Computed values

A Zn atom (bonded to 4 O; 3.39 Å from the defect) at an O vacancy (charge 0; the missing O was bonded to 1 In, 1 Ga and 1 Zn; nearest metals In at 1.4 Å, Ga at 1.4 Å, Zn at 2.6 Å, Zn at 3.4 Å and Zn at 3.5 Å) in InGaZnO₄ (amorphous, low density, 5.24 g/cm³) was studied in r²SCAN (remark: not checked against measurements; a learned potential made the glass; with the core hole its sign may differ), where its initial-state Zn 1s binding-energy shift (relative to its element's mean in the defect-free film) equals 0.23 eV and its initial-state Zn 1s binding-energy shift (relative to the same atom without the defect) equals 0.05 eV.
Within r²SCAN, a Zn atom (bonded to 5 O; 3.83 Å from the defect) at an O vacancy holding one H (charge +1; as H on metal; the missing O was bonded to 3 In and 1 Ga; nearest metals Ga at 1.8 Å, In at 2.2 Å, In at 2.3 Å, In at 2.3 Å and In at 3.4 Å) in a-InGaZnO (In:Ga:Zn = 5:1:3) (remark: not checked against measurements; a learned potential made the glass; without the cell's charged background, about 0.2 eV higher per unit of positive charge; with the core hole its sign may differ) is found to have an initial-state Zn 1s binding-energy shift (relative to its element's mean in the defect-free film) of -0.06 eV and an initial-state Zn 1s binding-energy shift (relative to the same atom without the defect) of 0.06 eV.
Within r²SCAN, a Zn atom (bonded to 4 O; 2.79 Å from the defect) at interstitial H (charge -1; as H on metal; nearest metals Ga at 1.6 Å, Zn at 2.0 Å, Zn at 2.8 Å, Zn at 2.9 Å and Zn at 3.1 Å) in amorphous Ga-Zn-O with Ga:Zn = 1:5 (remark: not checked against measurements; a learned potential made the glass; usually not the lowest form at this charge; includes a lasting rearrangement of the glass; without the cell's charged background, about 0.2 eV higher per unit of positive charge; with the core hole its sign may differ) is found to have an initial-state Zn 1s binding-energy shift (relative to its element's mean in the defect-free film) of -0.71 eV and an initial-state Zn 1s binding-energy shift (relative to the same atom without the defect) of 0.01 eV.
Within r²SCAN, a Zn atom (bonded to 4 O; 2.21 Å from the defect) at an O vacancy (charge +2; the missing O was bonded to 4 Zn; nearest metals Zn at 2.2 Å, Zn at 2.6 Å, Zn at 3.0 Å, Ga at 3.1 Å and Zn at 3.2 Å) in amorphous Ga-Zn-O with Ga:Zn = 1:2 (remark: not checked against measurements; a learned potential made the glass; without the cell's charged background, about 0.2 eV higher per unit of positive charge; with the core hole its sign may differ) is found to have an initial-state Zn 1s binding-energy shift (relative to its element's mean in the defect-free film) of 0.42 eV and an initial-state Zn 1s binding-energy shift (relative to the same atom without the defect) of 0.32 eV.